{"formula": "gaseous SrF", "case": "name: strontium monofluoride", "xc": "binary-encounter-Bethe (BEB) theory on Hartree-Fock orbitals with an ωB97M-V threshold", "remark": "not checked against measurements", "8 eV total electron ionisation (EI) cross-section [Å²]": 2.10, "10 eV total electron ionisation (EI) cross-section [Å²]": 3.13, "12 eV total electron ionisation (EI) cross-section [Å²]": 3.78, "15 eV total electron ionisation (EI) cross-section [Å²]": 4.42, "20 eV total electron ionisation (EI) cross-section [Å²]": 5.22, "30 eV total electron ionisation (EI) cross-section [Å²]": 5.80}
{"formula": "gaseous NiCp(allyl)", "case": "name: (allyl)(cyclopentadienyl)nickel", "xc": "binary-encounter-Bethe (BEB) theory on Hartree-Fock orbitals with an ωB97M-V threshold", "remark": "not checked against measurements; its ionization threshold is unsure; Hartree-Fock's electronic state may differ from DFT's", "8 eV total electron ionisation (EI) cross-section [Å²]": 0.260, "10 eV total electron ionisation (EI) cross-section [Å²]": 1.00, "12 eV total electron ionisation (EI) cross-section [Å²]": 1.99, "15 eV total electron ionisation (EI) cross-section [Å²]": 3.63, "20 eV total electron ionisation (EI) cross-section [Å²]": 7.20, "30 eV total electron ionisation (EI) cross-section [Å²]": 12.9}
{"formula": "gaseous RhCp(OH2)", "case": "name: aqua(cyclopentadienyl)rhodium", "xc": "binary-encounter-Bethe (BEB) theory on Hartree-Fock orbitals with an ωB97M-V threshold", "remark": "not checked against measurements; Hartree-Fock's electronic state may differ from DFT's", "8 eV total electron ionisation (EI) cross-section [Å²]": 0.529, "10 eV total electron ionisation (EI) cross-section [Å²]": 1.57, "12 eV total electron ionisation (EI) cross-section [Å²]": 2.91, "15 eV total electron ionisation (EI) cross-section [Å²]": 5.12, "20 eV total electron ionisation (EI) cross-section [Å²]": 9.03, "30 eV total electron ionisation (EI) cross-section [Å²]": 14.7}
{"formula": "gaseous TiCl2(NMe2)", "case": "name: dichloro(dimethylamido)titanium", "xc": "binary-encounter-Bethe (BEB) theory on Hartree-Fock orbitals with an ωB97M-V threshold", "remark": "not checked against measurements; its ionization threshold is unsure; Hartree-Fock's electronic state may differ from DFT's", "8 eV total electron ionisation (EI) cross-section [Å²]": 0.00367, "10 eV total electron ionisation (EI) cross-section [Å²]": 0.200, "12 eV total electron ionisation (EI) cross-section [Å²]": 0.468, "15 eV total electron ionisation (EI) cross-section [Å²]": 2.08, "20 eV total electron ionisation (EI) cross-section [Å²]": 5.86, "30 eV total electron ionisation (EI) cross-section [Å²]": 11.2}
{"formula": "gaseous SiCl2(NiPr2)", "case": "name: dichloro(diisopropylamido)silicon", "xc": "binary-encounter-Bethe (BEB) theory on Hartree-Fock orbitals with an ωB97M-V threshold", "remark": "not checked against measurements", "8 eV total electron ionisation (EI) cross-section [Å²]": 0.0766, "10 eV total electron ionisation (EI) cross-section [Å²]": 0.365, "12 eV total electron ionisation (EI) cross-section [Å²]": 0.781, "15 eV total electron ionisation (EI) cross-section [Å²]": 2.72, "20 eV total electron ionisation (EI) cross-section [Å²]": 8.53, "30 eV total electron ionisation (EI) cross-section [Å²]": 17.2}
{"formula": "gaseous Hf(OEt)2", "case": "name: diethoxohafnium", "xc": "binary-encounter-Bethe (BEB) theory on Hartree-Fock orbitals with an ωB97M-V threshold", "remark": "not checked against measurements; Hartree-Fock's electronic state may differ from DFT's", "8 eV total electron ionisation (EI) cross-section [Å²]": 0.823, "10 eV total electron ionisation (EI) cross-section [Å²]": 1.85, "12 eV total electron ionisation (EI) cross-section [Å²]": 2.65, "15 eV total electron ionisation (EI) cross-section [Å²]": 4.33, "20 eV total electron ionisation (EI) cross-section [Å²]": 7.91, "30 eV total electron ionisation (EI) cross-section [Å²]": 13.2}
{"formula": "gaseous CrCp", "case": "name: (cyclopentadienyl)chromium", "xc": "binary-encounter-Bethe (BEB) theory on Hartree-Fock orbitals with an ωB97M-V threshold", "remark": "not checked against measurements; Hartree-Fock's electronic state may differ from DFT's", "8 eV total electron ionisation (EI) cross-section [Å²]": 0.560, "10 eV total electron ionisation (EI) cross-section [Å²]": 1.52, "12 eV total electron ionisation (EI) cross-section [Å²]": 2.66, "15 eV total electron ionisation (EI) cross-section [Å²]": 4.08, "20 eV total electron ionisation (EI) cross-section [Å²]": 6.80, "30 eV total electron ionisation (EI) cross-section [Å²]": 10.7}
{"formula": "gaseous ZnCl(NEtMe)", "case": "name: chloro(ethylmethylamido)zinc", "xc": "binary-encounter-Bethe (BEB) theory on Hartree-Fock orbitals with an ωB97M-V threshold", "remark": "not checked against measurements", "8 eV total electron ionisation (EI) cross-section [Å²]": 0.00216, "10 eV total electron ionisation (EI) cross-section [Å²]": 0.373, "12 eV total electron ionisation (EI) cross-section [Å²]": 0.725, "15 eV total electron ionisation (EI) cross-section [Å²]": 2.21, "20 eV total electron ionisation (EI) cross-section [Å²]": 5.56, "30 eV total electron ionisation (EI) cross-section [Å²]": 10.5}
{"formula": "gaseous MoCpCl(CO)", "case": "name: carbonylchloro(cyclopentadienyl)molybdenum", "xc": "binary-encounter-Bethe (BEB) theory on Hartree-Fock orbitals with an ωB97M-V threshold", "remark": "not checked against measurements; Hartree-Fock's electronic state may differ from DFT's", "8 eV total electron ionisation (EI) cross-section [Å²]": 0.0750, "10 eV total electron ionisation (EI) cross-section [Å²]": 0.411, "12 eV total electron ionisation (EI) cross-section [Å²]": 1.33, "15 eV total electron ionisation (EI) cross-section [Å²]": 3.48, "20 eV total electron ionisation (EI) cross-section [Å²]": 7.59, "30 eV total electron ionisation (EI) cross-section [Å²]": 13.9}
{"formula": "gaseous Co(CO)(NO)(PH3)", "case": "name: carbonyl(nitrosyl)(phosphine)cobalt", "xc": "binary-encounter-Bethe (BEB) theory on Hartree-Fock orbitals with an ωB97M-V threshold", "remark": "not checked against measurements; its ionization threshold is unsure; Hartree-Fock's electronic state may differ from DFT's; spin-contaminated", "8 eV total electron ionisation (EI) cross-section [Å²]": 0.0910, "10 eV total electron ionisation (EI) cross-section [Å²]": 0.334, "12 eV total electron ionisation (EI) cross-section [Å²]": 0.696, "15 eV total electron ionisation (EI) cross-section [Å²]": 1.37, "20 eV total electron ionisation (EI) cross-section [Å²]": 3.27, "30 eV total electron ionisation (EI) cross-section [Å²]": 6.86}
{"formula": "gaseous SiMe2(nPr)", "case": "name: dimethyl(propyl)silicon", "xc": "binary-encounter-Bethe (BEB) theory on Hartree-Fock orbitals with an ωB97M-V threshold", "remark": "not checked against measurements", "8 eV total electron ionisation (EI) cross-section [Å²]": 0.244, "10 eV total electron ionisation (EI) cross-section [Å²]": 0.678, "12 eV total electron ionisation (EI) cross-section [Å²]": 1.15, "15 eV total electron ionisation (EI) cross-section [Å²]": 2.61, "20 eV total electron ionisation (EI) cross-section [Å²]": 6.64, "30 eV total electron ionisation (EI) cross-section [Å²]": 12.4}
{"formula": "gaseous CaMe2", "case": "name: dimethylcalcium", "xc": "binary-encounter-Bethe (BEB) theory on Hartree-Fock orbitals with an ωB97M-V threshold", "remark": "not checked against measurements", "8 eV total electron ionisation (EI) cross-section [Å²]": 0.137, "10 eV total electron ionisation (EI) cross-section [Å²]": 0.919, "12 eV total electron ionisation (EI) cross-section [Å²]": 1.85, "15 eV total electron ionisation (EI) cross-section [Å²]": 3.65, "20 eV total electron ionisation (EI) cross-section [Å²]": 6.35, "30 eV total electron ionisation (EI) cross-section [Å²]": 9.43}
{"formula": "gaseous Au(PMe3)", "case": "name: (trimethylphosphine)gold", "xc": "binary-encounter-Bethe (BEB) theory on Hartree-Fock orbitals with an ωB97M-V threshold", "remark": "not checked against measurements; Hartree-Fock's electronic state may differ from DFT's", "8 eV total electron ionisation (EI) cross-section [Å²]": 0.943, "10 eV total electron ionisation (EI) cross-section [Å²]": 1.64, "12 eV total electron ionisation (EI) cross-section [Å²]": 2.42, "15 eV total electron ionisation (EI) cross-section [Å²]": 4.18, "20 eV total electron ionisation (EI) cross-section [Å²]": 7.93, "30 eV total electron ionisation (EI) cross-section [Å²]": 13.4}
{"formula": "gaseous AlMe(hfac)", "case": "name: (hexafluoroacetylacetonato)(methyl)aluminium", "xc": "binary-encounter-Bethe (BEB) theory on Hartree-Fock orbitals with an ωB97M-V threshold", "remark": "not checked against measurements", "8 eV total electron ionisation (EI) cross-section [Å²]": 0.0607, "10 eV total electron ionisation (EI) cross-section [Å²]": 0.265, "12 eV total electron ionisation (EI) cross-section [Å²]": 0.471, "15 eV total electron ionisation (EI) cross-section [Å²]": 1.11, "20 eV total electron ionisation (EI) cross-section [Å²]": 3.55, "30 eV total electron ionisation (EI) cross-section [Å²]": 9.62}
{"formula": "gaseous TaCl(OMe)", "case": "name: chloro(methoxo)tantalum", "xc": "binary-encounter-Bethe (BEB) theory on Hartree-Fock orbitals with an ωB97M-V threshold", "remark": "not checked against measurements; Hartree-Fock's electronic state may differ from DFT's; a ground state's spin is unsure; spin-contaminated", "8 eV total electron ionisation (EI) cross-section [Å²]": 0.0637, "10 eV total electron ionisation (EI) cross-section [Å²]": 0.605, "12 eV total electron ionisation (EI) cross-section [Å²]": 1.25, "15 eV total electron ionisation (EI) cross-section [Å²]": 2.81, "20 eV total electron ionisation (EI) cross-section [Å²]": 5.51, "30 eV total electron ionisation (EI) cross-section [Å²]": 9.13}
{"formula": "gaseous Ti(OiPr)", "case": "name: isopropoxotitanium", "xc": "binary-encounter-Bethe (BEB) theory on Hartree-Fock orbitals with an ωB97M-V threshold", "remark": "not checked against measurements; Hartree-Fock's electronic state may differ from DFT's; a ground state's spin is unsure", "8 eV total electron ionisation (EI) cross-section [Å²]": 0.762, "10 eV total electron ionisation (EI) cross-section [Å²]": 1.46, "12 eV total electron ionisation (EI) cross-section [Å²]": 2.19, "15 eV total electron ionisation (EI) cross-section [Å²]": 3.56, "20 eV total electron ionisation (EI) cross-section [Å²]": 6.35, "30 eV total electron ionisation (EI) cross-section [Å²]": 10.2}
{"formula": "gaseous InMe2(OPh)", "case": "name: dimethyl(phenoxo)indium", "xc": "binary-encounter-Bethe (BEB) theory on Hartree-Fock orbitals with an ωB97M-V threshold", "remark": "not checked against measurements", "8 eV total electron ionisation (EI) cross-section [Å²]": 0.0808, "10 eV total electron ionisation (EI) cross-section [Å²]": 0.786, "12 eV total electron ionisation (EI) cross-section [Å²]": 1.82, "15 eV total electron ionisation (EI) cross-section [Å²]": 3.91, "20 eV total electron ionisation (EI) cross-section [Å²]": 8.81, "30 eV total electron ionisation (EI) cross-section [Å²]": 16.0}
{"formula": "gaseous IrCp(CO)(PF3)", "case": "name: carbonyl(cyclopentadienyl)(trifluorophosphine)iridium", "xc": "binary-encounter-Bethe (BEB) theory on Hartree-Fock orbitals with an ωB97M-V threshold", "remark": "not checked against measurements; Hartree-Fock's electronic state may differ from DFT's", "8 eV total electron ionisation (EI) cross-section [Å²]": 0.0448, "10 eV total electron ionisation (EI) cross-section [Å²]": 0.495, "12 eV total electron ionisation (EI) cross-section [Å²]": 1.34, "15 eV total electron ionisation (EI) cross-section [Å²]": 3.10, "20 eV total electron ionisation (EI) cross-section [Å²]": 6.74, "30 eV total electron ionisation (EI) cross-section [Å²]": 13.7}
{"formula": "gaseous NbS", "case": "name: niobium monosulfide", "xc": "binary-encounter-Bethe (BEB) theory on Hartree-Fock orbitals with an ωB97M-V threshold", "remark": "not checked against measurements; Hartree-Fock's electronic state may differ from DFT's", "8 eV total electron ionisation (EI) cross-section [Å²]": 0.189, "10 eV total electron ionisation (EI) cross-section [Å²]": 0.879, "12 eV total electron ionisation (EI) cross-section [Å²]": 2.44, "15 eV total electron ionisation (EI) cross-section [Å²]": 4.56, "20 eV total electron ionisation (EI) cross-section [Å²]": 6.97, "30 eV total electron ionisation (EI) cross-section [Å²]": 9.39}
{"formula": "gaseous Ru(cod)(CO)2", "case": "name: dicarbonyl(1,5-cyclooctadiene)ruthenium", "xc": "binary-encounter-Bethe (BEB) theory on Hartree-Fock orbitals with an ωB97M-V threshold", "remark": "not checked against measurements; Hartree-Fock's electronic state may differ from DFT's", "8 eV total electron ionisation (EI) cross-section [Å²]": 0.145, "10 eV total electron ionisation (EI) cross-section [Å²]": 0.761, "12 eV total electron ionisation (EI) cross-section [Å²]": 2.07, "15 eV total electron ionisation (EI) cross-section [Å²]": 4.61, "20 eV total electron ionisation (EI) cross-section [Å²]": 10.1, "30 eV total electron ionisation (EI) cross-section [Å²]": 19.3}
{"formula": "gaseous AlH(OH2)", "case": "name: aquahydridoaluminium", "xc": "binary-encounter-Bethe (BEB) theory on Hartree-Fock orbitals with an ωB97M-V threshold", "remark": "not checked against measurements; a structure keeps a stray imaginary mode", "8 eV total electron ionisation (EI) cross-section [Å²]": 0.526, "10 eV total electron ionisation (EI) cross-section [Å²]": 1.64, "12 eV total electron ionisation (EI) cross-section [Å²]": 2.51, "15 eV total electron ionisation (EI) cross-section [Å²]": 3.78, "20 eV total electron ionisation (EI) cross-section [Å²]": 5.22, "30 eV total electron ionisation (EI) cross-section [Å²]": 6.75}
{"formula": "gaseous Bi(OMe)", "case": "name: methoxobismuth", "xc": "binary-encounter-Bethe (BEB) theory on Hartree-Fock orbitals with an ωB97M-V threshold", "remark": "not checked against measurements", "8 eV total electron ionisation (EI) cross-section [Å²]": 0.0585, "10 eV total electron ionisation (EI) cross-section [Å²]": 0.677, "12 eV total electron ionisation (EI) cross-section [Å²]": 1.38, "15 eV total electron ionisation (EI) cross-section [Å²]": 2.57, "20 eV total electron ionisation (EI) cross-section [Å²]": 4.48, "30 eV total electron ionisation (EI) cross-section [Å²]": 7.07}
{"formula": "gaseous MgI", "case": "name: magnesium monoiodide", "xc": "binary-encounter-Bethe (BEB) theory on Hartree-Fock orbitals with an ωB97M-V threshold", "remark": "not checked against measurements", "8 eV total electron ionisation (EI) cross-section [Å²]": 0.182, "10 eV total electron ionisation (EI) cross-section [Å²]": 0.880, "12 eV total electron ionisation (EI) cross-section [Å²]": 2.39, "15 eV total electron ionisation (EI) cross-section [Å²]": 4.53, "20 eV total electron ionisation (EI) cross-section [Å²]": 6.83, "30 eV total electron ionisation (EI) cross-section [Å²]": 8.88}
{"formula": "gaseous Zn(NMe2)2", "case": "name: bis(dimethylamido)zinc", "xc": "binary-encounter-Bethe (BEB) theory on Hartree-Fock orbitals with an ωB97M-V threshold", "remark": "not checked against measurements", "8 eV total electron ionisation (EI) cross-section [Å²]": 0.133, "10 eV total electron ionisation (EI) cross-section [Å²]": 0.958, "12 eV total electron ionisation (EI) cross-section [Å²]": 1.72, "15 eV total electron ionisation (EI) cross-section [Å²]": 3.29, "20 eV total electron ionisation (EI) cross-section [Å²]": 6.99, "30 eV total electron ionisation (EI) cross-section [Å²]": 12.7}